First-principles data

When V_{O}-Hᵢ in sapphire (alumina) (charge -3, C1 symmetry, local vibrational mode: the highest of 3) is calculated with r2SCAN, the harmonic frequency ω is 1957 cm^-1 and the harmonic LVM frequency ω after D-for-H substitution at the defect is 1403 cm^-1. We ran ωB97X-D3(BJ) on gaseous Al(NH2) (name: amidoaluminium) and found that its ω_1 (harmonic, 6 modes in ascending order) is 427 cm^-1, its ω_2 (harmonic, 6 modes in ascending order) is 464 cm^-1, its ω_3 (harmonic, 6 modes in ascending order) is 755 cm^-1, its ω_4 (harmonic, 6 modes in ascending order) is 1560 cm^-1, its ω_5 (harmonic, 6 modes in ascending order) is 3561 cm^-1 and its ω_6 (harmonic, 6 modes in ascending order) is 3650 cm^-1.